Crystal, System, Method, Remark, "Energy of removal at the most favourable site found, using surface ligands where any are needed [eV]"
"initially bare amorphous InGaZnO4, after adsorbing 12.0 HF per nm²", "removal of one surface atom as H2O(g), 1.16 nm² cell", rev-vdW-DF2//r2SCAN+rVV10, "not checked against measurements; a rebuilt layer, which a real surface needn't reach; an upper bound; one patch of a glass that a learned potential made", 1.01